## Al6Se5S (Cm), neutral Al vacancy (site 6 of 6), 36-atom cell, from the pure elements
MACE-MPA-0+D3(BJ) (machine-learned potential) results
formation energy: 1.87 eV

## MoCoB (No. 189)
MACE-MPA-0 (machine-learned potential) results
second-order elastic constant C44: 188.5 GPa
highest Gamma-point phonon wavenumber of the calculated cell: 540.1 cm⁻¹
νH: 0.325
longitudinal wave velocity of the polycrystalline aggregate: 7.579 km/s
transverse wave speed cT in a polycrystalline solid: 3.863 km/s
elastic Debye temperature θD: 594.2 K

## Y3Au3Sb4 (No. 220), neutral antisite gold on the antimony sublattice (AuSb), 40 atoms per supercell
DFT (r2SCAN) results
mean outward NN displacement Δr around the defect: 0.056 Å
largest displacement of a host atom: 0.102 Å

## GeSi2O6 (No. 5), indium at the germanium position (InGe), 1 in every 4 substituted
DFT (LDA) results
energy of substitution: 3.74 eV

## LiNbO3-type magnesium metasilicate
MACE-MPA-0 (machine-learned potential) results
GH: 133.8 GPa
modulus of elasticity (Hill average): 332.7 GPa
second-order elastic constant C11: 447.0 GPa
second-order elastic constant C12: 151.6 GPa
second-order elastic constant C13: 99.78 GPa
second-order elastic constant C33: 367.6 GPa
observed: MgSiO3 (Ca-poor pyroxene): shear modulus = 76 GPa; MgSiO3 (phase not stated): Young's modulus = 90 GPa (ceramic)

## Nb3CN2 (No. 187), neutral nitrogen monovacancy (VN), 24 atoms per supercell
DFT-PBE results
D(E) averaged from about 0.4 eV below to about 0.4 eV above EF: 0.371 states/eV per atom

## Si4SnGe3 (No. 221)
DFT (r2SCAN) results
mean atomic volume: 18.9 Å^3/atom

## Ga3PAs2 (No. 186), (10-10) surface, slab thickness = 6.8 Å
DFT-PBEsol results
VBM depth below vacuum: 5.00 eV

## chalcopyrite zinc tin antimonide, (110) surface, slab thickness = 4.4 Å
optB88-vdW results
VBM depth below vacuum: 4.85 eV

## bcc molybdenum, (001) surface, slab thickness = 6.3 Å
DFT (LDA) results
D(E) averaged from about 0.2 eV below to about 0.2 eV above EF: 1.302 states/eV per atom

## BiSbTe2Se, 2D form
DFT (LDA) results
calculated electronic band gap: 0.77 eV

## Cd4SeTe3 (Cm)
PET-OMat-S+D3(BJ) (machine-learned potential) results
mean atomic volume: 33.1 Å^3/atom

## In2AlAs2Sb (No. 156), (11-20) surface, slab thickness = 4.3 Å
DFT-PBEsol results
surface energy γ: 0.42 J m-2

## VNbAs2Cl2 (No. 10), tantalum at the niobium position (Ta_Nb), 1 in every 4 substituted
DFT (r2SCAN) results
D(E) averaged from about 0.4 eV below to about 0.4 eV above EF: 0.330 states/eV per atom
net magnetic moment of the simulation cell (spin only): 0.001 μ_B

## Mg2ZnO3 (No. 71), arsenic at the oxygen position (AsO) (site 1 of 2), with 16.7% arsenic
PBE+D3(BJ) results
remark: doubtful: the moment doesn't fit the electron count, so bands are partly filled on this k-mesh
net magnetic moment of the simulation cell (spin only): 0.779 μ_B
maximum site-projected spin moment: 0.264 μ_B

## face-centered cubic palladium
DFT-PBE results
cell length a: 3.944 Å
calculated density: 11.52 g/cm3
average distance from each atom to its closest neighbor: 2.789 Å
closest atom–atom distance: 2.789 Å
observed: a = 3.89 Å (cubic), density = 12.02 g/cm³ (wrought metal)

## Co2NiSi6 (I4/mmm), neutral Si-on-Co antisite, 45-atom cell, from the pure elements
MACE-MPA-0 (machine-learned potential) results
formation energy: 3.07 eV

## MnGa4 (No. 166), tin at the gallium position (SnGa), 1 in every 24 substituted
DFT-PBEsol results
energy of substitution: 0.63 eV

## PtPdS4 (P2/m)
DFT (LDA) results
mean atomic volume: 16.2 Å^3/atom

## YAuGe (No. 186), (11-20) surface, slab thickness = 4.5 Å
DFT-PBE results
vacuum work function: 4.06 eV

## CdSiO3 (cadmium metasilicate) (No. 8)
DFT-PBE results
heat of formation: -1.80 eV per atom
observed: CdSiO3 (phase not stated): formation enthalpy = -1189 kJ/mol (298 K)

## SnF4 (tin tetrafluoride) (No. 139), 2D form, layer count 4
PBE+D3(BJ) results
cleavage energy Ecl: 0.31 J m-2

## Fe3Ge2 (No. 187), (11-20) surface, slab thickness = 3.9 Å
PET-OMat-S (machine-learned potential) results
surface energy γ: 1.30 J m-2

## Cd5HgSe5Te (No. 156), neutral antisite tellurium on the selenium sublattice (TeSe) (site 5 of 5), supercell size: 36 atoms, reference: pure elements
PET-MAD-S 1.6 (machine-learned potential) results
formation energy: 0.44 eV